Computed values

OrbMol (a learned potential, on PBE0 structures) gives the oxidative addition of the H3Si–SiH2OH bond to B(OH) a reaction energy of -182.78 kJ/mol and a singlet-triplet gap of the attacker of 276.15 kJ/mol. CCSD(T) (Psi4, basis: jun-cc-pV(Q+d)Z) gives the oxidative addition of the H3C–SiH3 bond to BF a reaction energy of -176.85 kJ/mol and a singlet-triplet gap of the attacker of 347.56 kJ/mol.